DFT results

Task: estimate the rev-vdW-DF2 result for CCHCHCCHO on Ir(111).
Answer: q_ads (Bader) -0.79 e, work-function difference between the surface with and without the adsorbate, one adsorbate per 1.03 nm² -0.89 eV and wavenumber of the stiffest harmonic adsorbate mode 3058 1/cm

Q: What does rev-vdW-DF2 give for c-C(CH2CH3)CH2CH2CH2CH2CH2/Mo(110)?
A: The q_ads (Bader) is -0.42 e, the work-function difference between the surface with and without the adsorbate, one adsorbate per 1.12 nm² is -1.11 eV and the wavenumber of the stiffest harmonic adsorbate mode is 3004 1/cm.

Q: What does rev-vdW-DF2 give for boron adatom on the (0001) surface of ruthenium?
A: The q_ads (Bader) is 0.01 e, the work-function difference between the surface with and without the adsorbate, one adsorbate per 1.02 nm² is 0.08 eV and the wavenumber of the stiffest harmonic adsorbate mode is 554 1/cm.

Task: estimate the rev-vdW-DF2 result for CH2OH adsorbed on Rh(211).
Answer: q_ads (Bader) -0.05 e, work-function difference between the surface with and without the adsorbate, one adsorbate per 1.07 nm² -0.28 eV and wavenumber of the stiffest harmonic adsorbate mode 3388 1/cm

Task: estimate the r2SCAN+rVV10 result for AsMe3 adsorbed on α-cristobalite SiO2(101) with 4.9 single silanols per nm² (intact molecule, surface coverage 0.61 nm^-2).
Answer: adsorbate net charge from Bader analysis 0.09 e and vacuum level shift ΔE_vac due to adsorption -0.37 eV

Q: What does rev-vdW-DF2 give for CHCHCHCC adsorbed on Si-terminated PtSi(011) (axes b < a < c) (remark: the surface itself rearranges)?
A: The q_ads (Bader) is -2.28 e, the work-function difference between the surface with and without the adsorbate, one adsorbate per 1.58 nm² is -0.29 eV and the wavenumber of the stiffest harmonic adsorbate mode is 3082 1/cm.

Task: estimate the r2SCAN+rVV10 result for GeH4 on a Si(100)-(2×1) slab whose dimers each hold one OH and one H, with all OH on the same side of the row (intact molecule, surface coverage 0.85 nm^-2).
Answer: adsorbate net charge from Bader analysis 0.01 e and vacuum level shift ΔE_vac due to adsorption 0.04 eV

Q: What does r2SCAN+rVV10 give for hexamethyldisiloxane adsorbed on bare Cu(111) (intact molecule, surface coverage 0.67 nm^-2)?
A: The adsorbate net charge from Bader analysis is -0.05 e and the adsorption-induced work function change is -0.33 eV.

Q: What does rev-vdW-DF2 give for surface-bound OSiO on silicon-terminated tetragonal WSi2(112) (remark: the surface itself rearranges)?
A: The q_ads (Bader) is -1.38 e, the work-function difference between the surface with and without the adsorbate, one adsorbate per 1.24 nm² is 0.20 eV and the wavenumber of the stiffest harmonic adsorbate mode is 890 1/cm.

Task: estimate the r2SCAN+rVV10 result for TiF4/H/Si0.5Ge0.5(100)-(2×1) with 1 ML H, i.e. one H per surface dimer atom (intact molecule, surface coverage 0.82 nm^-2) (remark: one random arrangement of the alloy).
Answer: adsorbate net charge from Bader analysis -0.08 e and vacuum level shift ΔE_vac due to adsorption 0.25 eV

Q: What does r2SCAN+rVV10 give for AlMe2Cl adsorbed on bare amorphous Al2O3 (coverage 0.90 per nm², intact) (remark: one small patch, and a learned potential made the glass; at best metastable, as a reacted form is lower in r2SCAN+rVV10)?
A: The adsorbate net charge from Bader analysis is 0.02 e and the vacuum level shift ΔE_vac due to adsorption is -0.02 eV.

Task: estimate the r2SCAN+rVV10 result for AlCl3 adsorbed on fluorinated monoclinic HfO2(001) with 7.6 bridging F per nm² (intact molecule, surface coverage 0.95 nm^-2) (remark: one of several forms of this termination; the surface is metastable, as it has a lower form).
Answer: adsorbate net charge from Bader analysis 0.13 e and vacuum level shift ΔE_vac due to adsorption 0.57 eV